DFT results

otherwise H-covered Si(001)-2×1, band of the scissor of GeH2 bonded to two Ge (one mode per cell) at the reacting site after the step Ge2H6(g) → Ge2H5* + H* (at the two atoms of one dimer (bare Si and bare Ge)), 2.4 nm² cell | r2SCAN+rVV10 (remark: the product may have lower forms) | harmonic wavenumber 859 cm-1 | harmonic wavenumber with D in place of H 611 cm-1
α-cristobalite SiO2(101) with 4.9 single silanols per nm², band of the bend of OH bonded to Si (mixed with the symmetric Si-O stretch of OH bonded to Si; the 3rd highest in wavenumber of 3 such; one mode per cell) at the reacting site after the step Si-O-H* + HfCl4 → Si-O-HfCl3* + HCl (earlier: SiCl4 binds at O-H and loses Cl as HCl, then H2O replaces the grafted group's Cl with OH, releasing HCl (three times)), 1.6 nm² cell | PBEsol (remark: such values missed their lab check in r2SCAN+rVV10; the product may have lower forms) | harmonic wavenumber 782 cm-1
hydroxylated (-111) surface of monoclinic HfO2 with 2.3 terminal OH/nm² and 2.3 bridging OH/nm², band of the skeletal bend at CH bonded to two C and Ru (mixed with the antisymmetric Ru-C stretch of CH bonded to two C and Ru; 2 modes per cell) at the reacting site after the step O-H* + RuCp2 → O-Ru(C5H5)* + CpH, cell area 1.3 nm² | rev-vdW-DF2 (remark: such values missed their lab check in r2SCAN+rVV10; the product may have lower forms) | harmonic wavenumber (intensity-weighted mean) 576 cm-1
clean Ru(0001), band of the O-C stretch of CH3 bonded to O (one mode per cell) at the reacting site before the step OMe* → O* + CH3* (earlier: OMe is adsorbed alone), cell area 1.0 nm² | PBEsol (remark: such values missed their lab check in r2SCAN+rVV10) | harmonic wavenumber 1004 cm-1